Simulation summary

formula, symmetry, case, theory, result, observed
ZrOsIrAl, F-43m, on the lattice of TiOsIrAl, sX-LDA, theoretical minimum direct band gap 0.464 eV, -
InAlB2N4, Pm, in the unit cell of GaAlB2N4, optB88-vdW, theoretical minimum direct band gap 2.751 eV, -
B3N2As, I-4m2, -, DSH, theoretical minimum direct band gap 1.980 eV, -
yttrium sulfide fluoride, Pnma, -1% biaxial strain parallel to (001), HSE06, theoretical minimum direct band gap 4.547 eV, -
Na3AgO2, Ibam, -, PBEsol, theoretical minimum direct band gap 1.336 eV, -
Nb2FePtSn2, I-42d, -3% biaxial strain parallel to (100), r2SCANh, theoretical minimum direct band gap 1.257 eV; strain energy 34.05 meV atom⁻¹; average in-plane stress (tensile positive) -9.978 GPa, -
ZnGeTe2, P3m1, -, vdW-DF3-opt1, theoretical minimum direct band gap 1.369 eV, -
In3Ga3SSe5, Cm, +0.5% biaxial strain parallel to (001), r2SCAN, theoretical minimum direct band gap 1.146 eV, -
LuScNb2O8, Cm, -, HSE06, theoretical minimum direct band gap 5.393 eV, -
scheelite-type YVO4, I41/a, "-3% biaxial strain in the (100) plane, other dimensions held", DD-RSH-CAM, theoretical minimum direct band gap 5.805 eV, unstrained YVO4 (I41/amd): band gap = 3.8 eV
RbK2NaCl4, P2/m, -, QSGW, theoretical minimum direct band gap 8.838 eV, -
Hg3ZnS2Te2, Pmm2, "+2.4% biaxial strain in the (001) plane, other dimensions held", HSE06, theoretical minimum direct band gap 0.158 eV, -